tetragonal Mo$_{3}$WTa$_{2}$N$_{4}$ in P4mm by BEEF-vdW → near-Fermi-level density of states (DOS, window half-width ≈ 0.2 eV) 0.304 states/eV per atom
rhombohedral Ti$_{2}$MgC(11-20) slab in R3m, 7.7 Å film by DFT-PBEsol → near-Fermi-level density of states (DOS, window half-width ≈ 0.2 eV) 0.914 states/eV per atom
monoclinic Pd$_{2}$Ca$_{2}$Ge in C2/c by DFT-PBEsol → near-Fermi-level density of states (DOS, window half-width ≈ 0.2 eV) 0.523 states/eV per atom
orthorhombic PdPt$_{4}$Zr(010) slab in Cmcm, 5.9 Å film by DFT-PBEsol → near-Fermi-level density of states (DOS, window half-width ≈ 0.2 eV) 0.805 states/eV per atom
trigonal GaMnMoC(11-20) slab in P-3m1, 5.9 Å film by DFT-r2SCAN → near-Fermi-level density of states (DOS, window half-width ≈ 0.2 eV) 0.558 states/eV per atom, electron spin polarization in an energy window around E$_{F}$ -8.87 %, largest local magnetic moment (spin contribution) 3.122 μB
monoclinic Cu$_{4}$Au$_{2}$Pt$_{3}$(100) slab in C2/m, 12.0 Å film by BEEF-vdW (remark: doubtful) → near-Fermi-level density of states (DOS, window half-width ≈ 0.2 eV) 0.461 states/eV per atom
tetragonal RuCaAsF in P4/nmm by DFT-r2SCAN → near-Fermi-level density of states (DOS, window half-width ≈ 0.2 eV) 0.227 states/eV per atom
K2PdNiH6 in P-3m1, (11-20) surface, 8.4 Å film by DFT-r2SCAN → near-Fermi-level density of states (DOS, window half-width ≈ 0.2 eV) 0.050 states/eV per atom
triclinic Cu$_{4}$Pt$_{7}$(010) slab in P-1, 9.2 Å film by DFT-PBEsol → near-Fermi-level density of states (DOS, window half-width ≈ 0.2 eV) 1.030 states/eV per atom
tetragonal Cu$_{3}$Au(100) slab in I4/mmm, 7.4 Å film by DFT-r2SCAN (remark: doubtful) → near-Fermi-level density of states (DOS, window half-width ≈ 0.2 eV) 0.299 states/eV per atom
Sc5GaTe4 in I4/m by mBEEF → near-Fermi-level density of states (DOS, window half-width ≈ 0.2 eV) 0.481 states/eV per atom
tetragonal Pb$_{2}$Pt(100) slab in I4/mcm, 7.0 Å film by HISS+SOC (remark: doubtful) → near-Fermi-level density of states (DOS, window half-width ≈ 0.2 eV) 0.327 states/eV per atom
tetragonal GaAuCa$_{2}$(110) slab in P4/mmm, 10.1 Å film by mBEEF → near-Fermi-level density of states (DOS, window half-width ≈ 0.2 eV) 0.567 states/eV per atom
CoTiGe, slab cut parallel to the (10-10) plane, about 10 Å thick (on the ordered crystal's own axes) by DFT-PBEsol → near-Fermi-level density of states (DOS, window half-width ≈ 0.2 eV) 1.094 states/eV per atom
tetragonal Al$_{4}$NiPtIr$_{2}$ in P4mm by DFT-PBEsol → near-Fermi-level density of states (DOS, window half-width ≈ 0.2 eV) 0.265 states/eV per atom, modulus of rigidity (Hill average) 85.54 GPa, Hill-averaged Young's modulus 226.6 GPa, elastic constant C$_{11}$ 324.1 GPa, elastic constant C$_{12}$ 146.0 GPa, elastic constant C$_{13}$ 188.7 GPa
tetragonal Cu$_{2}$ScY in P4/mmm by r2SCAN+SOC → near-Fermi-level density of states (DOS, window half-width ≈ 0.2 eV) 0.583 states/eV per atom, average Fermi velocity 4.850 10⁵ m/s